DFT results

| Crystal | Case | Theory | Remark | Result |
|---|---|---|---|---|
| anatase titanium dioxide | Al_Ti-F_O, charge +1, spin 1/2, about C1 symmetry, nucleus: Ti with 6 O at 1.84 to 2.07 Å, 2.07 Å from the atom with the most spin | PBEsol on HSE06 geometries | a lower, rearranged state exists | isotropic ⁴⁷Ti hyperfine coupling a 2.73 MHz; axial ⁴⁷Ti hyperfine coupling b (A∥ = a + 2b) -0.15 MHz; quadrupole coupling eQVzz/h of ⁴⁷Ti 16.0 MHz; net spin on the atom (in its Voronoi cell) -0.023 electrons |
| α-SiO₂ (cristobalite) (101) functionalized with 4.9 NH₂ groups per nm² | etch step (*O)3Si(NH2) + HF(g) + H2O(g) → (*O)3SiF + H2O(g) + NH3(g) (HF replacing NH2, with H2O as the proton's relay), 1.63 nm² cell | transition-state theory on r2SCAN+rVV10 | this method missed its lab check on barriers; the surface is metastable, as it has a lower form | log10 of the rate constant of crossing the barrier in s⁻¹ (from the adsorbed state, 25 °C) -1.2; log10 of the rate constant of crossing the barrier in s⁻¹ (from the adsorbed state, 250 °C) 4.4; log10 of the rate constant of crossing the barrier in s⁻¹ (from the adsorbed state, 600 °C) 7.3 |
| the gas-phase protolysis GeH2(NH2)2 + NH3 → GeH(NH2)3 + H2 | - | transition-state theory with Eckart tunneling on ωB97M-V//ωB97X-D3(BJ) | this method missed its lab check on rates | log10 of the rate constant in cm³ molecule⁻¹ s⁻¹ (100 °C, high-pressure limit) -36.3; log10 of the rate constant in cm³ molecule⁻¹ s⁻¹ (200 °C, high-pressure limit) -31.7; log10 of the rate constant in cm³ molecule⁻¹ s⁻¹ (300 °C, high-pressure limit) -28.6; log10 of the rate constant in cm³ molecule⁻¹ s⁻¹ (400 °C, high-pressure limit) -26.4 |
| SrTiO₃-based perovskite alloy with 1 Ca on the Sr sublattice and 1 Zr on the Ti sublattice per 8 formula units | one quasi-random cell, stress-free | DFT-PBEsol | not checked against measurements; the perovskite cell's tilts and polarity may come from its cation order | energy relative to 0.875 perovskite SrTiO3 + 0.125 perovskite CaZrO3 67.1 meV per formula unit |